Calculated properties

formula	space group	case	functional	remark	result
bare Cu(111)	-	reaction Hf(NEtMe)4 → C12H31HfN4* + H* (by C-H scission; Hf(NEtMe)4 = tetrakis(ethylmethylamido)hafnium) at a full inhibitor layer of ethanol (bound by EtOH → C2H5O* + ½ H2; 4.7 per nm²), less one molecule per cell,, 1.48 nm² cell, gas at 10 Pa	transition-state theory on rev-vdW-DF2//r2SCAN+rVV10	not checked against measurements; a product has no bond to the surface, and might desorb; assumes that the H is carried off; with estimated vibrations	log10(r_net / s⁻¹) per site at 150 °C, competing reactions neglected -9.3; log10(r_net / s⁻¹) per site at 250 °C, competing reactions neglected -8.4; log10(r_net / s⁻¹) per site at 350 °C, competing reactions neglected -7.7
NH2/NH-terminated β-Si3N4(0001) with 6.0 NH2 nm⁻² and 6.0 NH nm⁻²	-	N atom (in C6H16HfN2; bonded to 2 C and Hf; one of 2 alike) of the adsorbed product of the step N-H* + N-Hf(NEtMe)3* → (N)2Hf(NEtMe)2* + HNEtMe (earlier: Hf(NEtMe)4 binds at N-H and loses NEtMe as HNEtMe), coverage 0.67 × 10¹⁴ cm⁻²	PBEsol ΔSCF on r2SCAN+rVV10 geometries	its lab check passed, but had no case like this; the product may have lower forms	N 1s XPS binding energy referred to the vacuum level of the surface before adsorption and calibrated to a single measured peak 401.65 eV; N 1s CLS relative to the substrate component 1.10 eV
2×1-reconstructed Si(100) with both atoms of each dimer terminated by one H apiece	-	inhibitor layer of butylphosphonic acid (bound by BuPO3H2 + H* → PC4H10O3* + H2), lateral cell area: 1.18 nm²	rev-vdW-DF2//r2SCAN+rVV10	r2SCAN+rVV10 missed its lab check on layers' densities and losses; this layer may not form	number of molecules per unit area at saturation (until sites run out or further molecules gain over 0.5 eV less than the first) 5.1 molecules per nm²
gas-phase dissociative ionization e⁻ + AuMe(N2) → AuMe⁺ + N2 + 2 e⁻	-	-	B2GP-PLYP-D3(BJ)//ωB97X-D3(BJ)	not checked against measurements	0 K thermochemical limit for the reaction 10.10 eV
electron ionization of gaseous H3PO3 with neutral loss of HOPHO to leave OH⁺ and 2 free electrons	-	parent molecule: phosphonic acid	CCSD(T)//ωB97X-D3(BJ)	not checked against measurements	0 K thermochemical limit for the reaction 18.04 eV
low-density amorphous InGaZnO4 (5.24 g/cm³)	-	In atom (bonded to 4 O; to 5 O without the defect; 3.75 Å from the defect) at interstitial H (charge -1; as a hydroxyl; nearest metals Ga at 2.4 Å, Zn at 2.5 Å, Ga at 3.1 Å, Ga at 3.6 Å and Zn at 3.6 Å)	LAK on r2SCAN geometries	such values missed their lab check, which had only other elements; a learned potential made the glass; it may ionize in a larger cell; metals trap two of the electrons, and in HSE06 such forms are almost never as stable as charge +1; includes a lasting rearrangement of the glass	¹¹⁵In NMR quadrupolar coupling parameter C_Q -263 MHz
gaseous TaCl4(NHtBu)⁺	-	doublet, cation of: (tert-butylamido)tetrachlorotantalum	ωB97X-D3(BJ)	the ion is at best metastable	highest Hirshfeld spin population among the chlorine atoms 0.07; Hirshfeld spin population on the tert-butylamido ligand 0.88
beta-Ga2O3	C2/m	vacancy of O next to a vacancy of O, on the O site with 3 Ga neighbours at a mean 1.91 Å and the O site with 4 Ga neighbours at a mean 2.01 Å, net spin 1 μB at charge +3 and 0 μB at charge +2, in a metastable form at charge +2	HSE06 + one-dimensional multiphonon theory	one charge is never the lowest (negative U); the pair isn't bound at some charges; other routes probably dominate; such values missed their lab check badly, and real capture can be far faster	direct nonradiative multiphonon electron capture cross section at T = 300 K, initial charge state +3 2.1e-16 cm²; direct nonradiative multiphonon electron capture cross section at T = 150 K, initial charge state +3 1.3e-16 cm²; direct nonradiative multiphonon electron capture cross section at T = 450 K, initial charge state +3 4.7e-16 cm²; Cn (300 K, direct multiphonon capture, defect charge q = +3 before capture) 4.7e-09 cm³/s; Ea of the electron capture cross section around 300 K, defect initially in charge state +3 0.04 eV
LiF (bulk)	Fm-3m	etch reaction LiF(s) + HBr(g) → LiBr(g) + HF(g)	r2SCAN+rVV10	-	overall reaction energy, normalised to the number of atoms removed 2.50 eV
bare Mo(110)	-	reaction [C4H9S]* + Ru(tmm)(CO)3 → [C4H9S]Ru(tmm)(CO)2* + CO (Ru(tmm)(CO)3 = tricarbonyl(trimethylenemethane)ruthenium) at a full inhibitor layer of butanethiol (bound by BuSH → C4H9S* + ½ H2; 5.9 per nm²), less one molecule per cell,, 1.54 nm² cell	optB88-vdW//r2SCAN+rVV10	not checked against measurements; the separated products may be too high	reaction energy including product desorption, relative to the separated reactants 1.21 eV
the gas-phase dissociation SOF2⁻ → SF2⁻ + O	-	-	ωB97M-V//ωB97X-D3(BJ)	not checked against measurements	ΔE_diss(0 K) 5.17 eV
isolated neutral Cr–Ga atom pair	-	lowest electronic state found, classical scattering, repulsive part of the potential, vs. center-of-mass energy	scalar-relativistic MP2	not checked against measurements; less sure, as one determinant describes the pair poorly	transport cross-section σtr at E = 100 eV 3.55 Å²; transport cross-section σtr at E = 300 eV 2.16 Å²; transport cross-section σtr at E = 1000 eV 1.10 Å²; transport cross-section σtr at E = 3000 eV 0.572 Å²
Cl–H bond cleavage in adsorbed HCl on Ru(0001), leaving Cl* and H*	-	-	optB88-vdW//rev-vdW-DF2	the same calculation in rev-vdW-DF2 missed its lab check; no saddle was found on the path	top of the proposed energy profile, referenced to the adsorbed reactant 0.12 eV; energy of the highest point on the proposed path relative to the gas-phase reactant -0.25 eV
Al-terminated L12 Al3Sc(210) with a flat, clean surface	-	primitive surface unit cell	r2SCAN + Boltzmann transport	this method missed its lab check on pure metals	1 - p (0 for a specular surface) 0.638; surface-scattering contribution to the resistivity–thickness product per surface, thick-film limit, averaged over current directions 16.32 μΩ cm nm; Δρ·d per surface, thick-film limit, I ∥ [001] 11.89 μΩ cm nm; Δρ·d per surface, thick-film limit, I ∥ [1-20] 20.80 μΩ cm nm; diffuse scattering fraction 1 - p before relaxation (0 for specular scattering) 0.640; slope of film resistivity versus inverse thickness per surface, thick-film limit, if surface scattering were fully diffuse 25.58 μΩ cm nm
bare rutile SnO2(110)	-	ordered monolayer of the phosphonic acid C18H39O3P (R-PO(OH)2 → RPO3H* + H*, R = octadecyl, H* on a surface anion), 3.11 molecules per square nanometre, with 2 in the computational cell	BEEF-vdW on rev-vdW-DF2 geometries	not checked against measurements; sensitive to the slab's thickness; a proton has passed between the heads, so the equation gives their average form	reaction energy per molecule relative to the uncoated surface and gas-phase molecules (negative = favorable) -3.86 eV
amorphous In-Zn-O with In:Zn = 1:3	-	O atom (bonded to 1 In and 3 Zn; 3.66 Å from the defect) at an O vacancy holding one H (charge +1; as H on metal; the missing O was bonded to 1 In and 3 Zn; nearest metals Zn at 2.0 Å, Zn at 2.0 Å, In at 2.4 Å, Zn at 2.4 Å and Zn at 3.2 Å)	HSE06 on r2SCAN geometries	such values missed their lab check; a learned potential made the glass; the sign means little, as η is near 1	¹⁷O C_Q -1.38 MHz